Q: What does PET-OMat-S (machine-learned potential) give for Cu₂MgCa₃ in P4/mmm?
A: The ΔEf is -0.05 eV/atom.

Q: What does r2SCAN give for AlB₃P₂As₂ in P3m1 (+2% biaxial strain parallel to (0001)) (remark: without LO-TO splitting)?
A: The ω_max(Γ) is 743 cm^-1.